First-principles data

[r2SCAN+rVV10] tetragonal BaPbTeSe (P4mm, no. 99): Eb (hydrogenic acceptor) = 2.0 meV, effective acceptor Bohr radius aA = 66.0 angstrom, hydrogenic donor ionization energy ED = 2.1 meV, hydrogenic donor radius = 58.1 angstrom, static dielectric constant for point-charge screening = 62.9